Calculations on the (010) face of Pb2Cd2SnSe5 [R-3m] (8.4 Å thick layer) with HSE06 hybrid DFT yield an average nearest-neighbor distance of 2.713 Å, a geometric slab thickness excluding atomic radii of 7.128 Å and a minimum interatomic distance of 2.625 Å.
Calculations on a (001)-oriented slab of CaPdIn2 (t ≈ 8 Å, outermost In atoms replaced with Cd) with vdW-DF-cx yield a N(E) within ~0.2 eV of E_F of 0.478 states/eV per atom.
With HSE06 hybrid DFT, we obtain for strontium orthosilicate (Sr2SiO4) [Fddd] a calculated maximum gap around the Fermi energy of 5.672 eV and a calculated E_LUMO − E_HOMO of 5.672 eV.
Calculations on Sc2LiAl2 [P4/mbm] with r2SCAN meta-GGA yield a mass per unit volume of 2.472 g/cm3, an average nearest-neighbor distance of 2.752 Å, an a-axis length of 6.880 Å, a unit-cell edge length c of 4.280 Å and a mean Al–neighbor distance (9 nearest neighbors) of 2.855 Å.
With HSE06 hybrid DFT, we obtain for the (100) face of YRu2CP [Cmcm] (3.7 Å thick layer) (remark: doubtful: it includes the strain energy of another functional's geometry) a surface energy σ of 2.0 J/m2.
Calculations on YCuP [P-6m2] with HISS yield a calculated E_gap of 0.0 eV.
Calculations on lead at the copper position in beta-CuCNS [P63mc] (sublattice concentration 1/8) with DD-RSH-CAM yield a calculated E_LUMO − E_HOMO of 1.823 eV, a cell spin magnetic moment of 1 Bohr magnetons and a highest spin moment of any atom of 0.180 Bohr magnetons.
With DFT (PBEsol), we obtain for platinum at the nickel position in Pd3Ni [I4/mmm] (sublattice concentration 1/8) (remark: doubtful) a cell spin magnetic moment of 12.74 Bohr magnetons.
With r2SCAN meta-GGA, we obtain for Mn5FeNi4 [P4/m] a magnetic moment per atom of 2.5 μB/atom.
With DFT-LDA, we obtain for Cs4IrSO3 [Cm] (remark: doubtful: it includes the strain energy of another functional's geometry) a heat of formation of -1.4 eV per atom.
With DFT (PBEsol), we obtain for antimony at the phosphorus position (site 3 of 3) in Ca2AgCu3P4 [P-4m2] (25% Sb doping) a N(E) within ~0.4 eV of E_F of 0.324 states/eV per atom.
Calculations on a (100)-oriented slab of ScAu8Ag2 (~14 Å thick, indexed on the ordered crystal's axes, outermost Ag replaced by Zn) with vdW-DF-cx yield a N(E) within ~0.2 eV of E_F of 0.281 states/eV per atom.
Calculations on Se substituting for Sb (site 2 of 3) in In4Ga3Sb7 [R3] (1 in 14) with r2SCAN meta-GGA yield an a-axis length of 11.88 Å, a unit-cell edge length c of 11.10 Å, a doped-site bond distance d_avg, averaged over the 4 nearest neighbours of 2.723 Å and a change in cell volume per atom of 0.281 %.
With BEEF-vdW, we obtain for mercury at the aluminum position (site 5 of 5) in CoPtNi3Al5 [P4mm] (sublattice concentration 1/20) (remark: doubtful: it includes the strain energy of another functional's geometry) a substitution energy E_sub of 2.5 eV.
With HSE06 hybrid DFT, we obtain for the (10-10) face of AcOH [R-3m] (4.8 Å thick layer) (remark: doubtful: it includes the strain energy of another functional's geometry) a surface energy σ of 1.1 J/m2.
Calculations on the (10-10) face of Ra2SrPo3 [P-3m1] (17.4 Å thick layer) with DFT (PBEsol) yield an IP of 4.2 eV.
Calculations on a neutral vacancy on the copper sublattice in K3Cu3P2 [R-3m] (32-atom supercell) with r2SCAN meta-GGA yield a max. displacement of host atoms of 0.193 Å.
Calculations on V substituting for Ta in Hf2Ta2CN3 [P-3m1] (1 in 8) with r2SCAN meta-GGA yield an a-axis length of 3.070 Å, a unit-cell edge length c of 10.87 Å, a doped-site bond distance d_avg, averaged over the 6 nearest neighbours of 2.208 Å and a change in cell volume per atom of -0.895 %.
With DFT (PBEsol), we obtain for K3NbO2SeS [Cm] a B_0 of 15 GPa.
With DFT (PBEsol), we obtain for Sr6Te4SSe [C2/m] a mean atomic volume of 33 Å^3/atom.
Calculations on selenium (Se) [C2/c] with TASK yield a harmonic mean of the directional hole effective masses of 0.236 mₑ. In experiments on Se (trigonal, P3121), the hole mass is 1.4 m_e (density-of-states).
Calculations on the (11-20) face of CaZnPb [P63mc] (11.8 Å thick layer) with r²SCAN+SOC yield a N(E) within ~0.2 eV of E_F of 0.210 states/eV per atom.
Calculations on S substituting for Cu (2-fold site) in Cu4O3 [I41/amd] (1 in 16) with DFT (PBEsol) (remark: doubtful: it relaxed to a cell whose proportions differ from the given one's by over 8%) yield a N(E) within ~0.4 eV of E_F of 0.505 states/eV per atom, a spin polarization near the Fermi level of 1.32 %, a cell spin magnetic moment of 1.191 Bohr magnetons and a highest spin moment of any atom of 0.310 Bohr magnetons.
With HSE06 hybrid DFT, we obtain for Ga substituting for Sn (site 2 of 3) in Ir5Sn7 [I4mm] (1 in 21) (remark: doubtful: it includes the strain energy of another functional's geometry) a substitution energy E_sub of 0.1 eV.
With DD-PBE0, we obtain for double perovskite Ba2YSbO6 a calculated maximum gap around the Fermi energy of 6.609 eV and a calculated E_LUMO − E_HOMO of 6.609 eV.
Calculations on a neutral Ge vacancy (next to 2 C) in Ge2C [P21] (24-atom cell, Ge-rich) with LAK (remark: doubtful: it includes the strain energy of another functional's geometry) yield a formation energy of 1.2 eV.
With PBEsol+DMFT, we obtain for Sc7Co2S2 [Imm2] a maximum PM-phase persistent d-shell moment of 0.070 Bohr magnetons, a largest unscreened (instantaneous) d-shell local moment of 1.422 Bohr magnetons and a quasi-particle mass in units of the bare band mass of 1.055.
With DD-r²SCANH, we obtain for sulfur at the chlorine position in SrO6Cl2 [Fdd2] (sublattice concentration 1/8) (remark: doubtful) a calculated maximum gap around the Fermi energy of 5.842 eV.
With M05-2X, we obtain for bromine at the chlorine position (2-fold site) in tetragonal perovskite cesium strontium chloride (sublattice concentration 1/18) a calculated maximum gap around the Fermi energy of 8.789 eV and a calculated E_LUMO − E_HOMO of 8.789 eV.
Calculations on the (11-20) face of ZrAuIn [P63/mmc] (7.2 Å thick layer) with r2SCAN meta-GGA yield a calculated E_gap of 0.0 eV.
With rVV10, we obtain for SnGeTe2 [Pmc21] a calculated E_gap of 0.3 eV.
With DFT-LDA, we obtain for a neutral vacancy on the strontium sublattice (next to 4 Br and 3 Cl) in SrClBr [Pm] (24-atom supercell) a calculated maximum gap around the Fermi energy of 2.150 eV and a calculated E_LUMO − E_HOMO of 1.754 eV.